{"compound": "gaseous S(OEt)2", "system": "name: diethoxosulfur", "method": "ωB97M-V//ωB97X-D3(BJ)", "proportion of S 3p character in the vertically ionised molecular orbital [%]": 78, "proportion of O 2p character in the vertically ionised molecular orbital [%]": 14, "root-mean-square radius of the orbital emptied on vertical ionisation [angstrom]": 1.5}